Simulation summary

Within HSE06-D3(BJ)//r2SCAN+rVV10, the reaction GaCl3 → GaCl2* + Cl* at a full inhibitor layer of aniline (bound by aniline + OH* → C6H6N* + H2O; 4.2 per nm²), less one molecule per cell, on amorphous HfO2 surface with an OH density of 6.7 nm⁻² (A = 1.19 nm² per cell) (remark: not checked against measurements; one patch of a glass that a learned potential made) is found to have a transition-state energy (relative to the separated reactants) of -0.86 eV, an activation barrier (from the adsorbed state) of 0.36 eV and a shift of the transition-state energy by the inhibitor (inhibited less uninhibited surface, each at its best site) of 0.96 eV.